Q: What does HSE06 give for a vacancy of O in MgO (space group Fm-3m) (charge +1, spin 1/2, about Oh symmetry, nucleus: Mg with 6 O at 2.09 to 2.14 Å, 2.91 Å from the atom with the most spin, mean of 24 alike) (remark: the isotropic part lacks core polarization)?
A: The isotropic HFCC of magnesium-25 is -0.41 MHz and the ²⁵Mg axial hyperfine parameter b (A∥ = a + 2b) is -0.05 MHz.

Q: What does PBEsol on HSE06 geometries give for Mg_Al in alpha-alumina (charge +1, spin 1, about C1 symmetry, nucleus: Mg with 6 O at 1.94 to 2.36 Å, part of the defect, 2.36 Å from the atom with the most spin) (remark: the isotropic part lacks core polarization)?
A: The isotropic HFCC of magnesium-25 is 0.63 MHz and the ²⁵Mg axial hyperfine parameter b (A∥ = a + 2b) is -0.27 MHz.

Task: estimate the r²SCAN on HSE06 geometries result for a nearest-neighbor Mg_Si–N_O pair in low quartz (silica) (charge +2, spin 1/2, about C1 symmetry, nucleus: Mg with 4 O at 1.82 to 2.14 Å, part of the defect, 2.88 Å from the atom with the most spin) (remark: the isotropic part lacks core polarization).
Answer: isotropic HFCC of magnesium-25 -2.88 MHz and ²⁵Mg axial hyperfine parameter b (A∥ = a + 2b) -0.33 MHz

Task: estimate the DD-PBE0 on HSE06 geometries result for Mg_In in bixbyite indium oxide (charge +1, spin 1, on the In site with 6 O at a mean 2.19 Å, about C1 symmetry, nucleus: Mg with 6 O at 2.06 to 2.20 Å, part of the defect, 2.2 Å from the atom with the most spin) (remark: a lower, rearranged state exists; the isotropic part lacks core polarization).
Answer: isotropic HFCC of magnesium-25 3.20 MHz and ²⁵Mg axial hyperfine parameter b (A∥ = a + 2b) 0.09 MHz